{"formula": "YMoN2(112) surface", "sg": "Pnma", "xc": "DFT (r2SCAN)", "workfunction [eV]": 3.84}
{"formula": "HfTiN", "sg": "Cmmm", "case": "(130) surface", "xc": "DFT (r2SCAN)", "workfunction [eV]": 3.97}
{"formula": "SrW2O6(201) surface", "sg": "Pnma", "xc": "DFT (r2SCAN)", "workfunction [eV]": 2.78}
{"formula": "ScPt2Si(110) surface", "sg": "Cmcm", "xc": "DFT (r2SCAN)", "workfunction [eV]": 3.07}
{"formula": "Co3Pt8(31-2) surface", "sg": "C2/m", "xc": "DFT (r2SCAN)", "workfunction [eV]": 5.35}
{"formula": "Sc2GeSe(10-14) surface", "sg": "R-3m", "xc": "DFT (r2SCAN)", "workfunction [eV]": 4.10}
{"formula": "Ho6BiO12(0001) surface", "sg": "R-3", "xc": "DFT (r2SCAN)", "workfunction [eV]": 6.35}
{"formula": "Zr6Tc5Au(100) surface", "sg": "Immm", "xc": "DFT (r2SCAN)", "workfunction [eV]": 4.23}
{"formula": "CaMg4Au2", "sg": "P42/mnm", "case": "(211) surface", "xc": "DFT (r2SCAN)", "workfunction [eV]": 3.63}
{"formula": "MoPd2(013) surface", "sg": "Immm", "xc": "r2SCAN+rVV10", "workfunction [eV]": 4.85}
{"formula": "SnTe5(11-1) surface", "sg": "P2/m", "xc": "r2SCAN+rVV10", "workfunction [eV]": 4.89}
{"formula": "Hf2Ga(001) surface", "sg": "I4/mcm", "xc": "DFT (r2SCAN)", "workfunction [eV]": 4.60}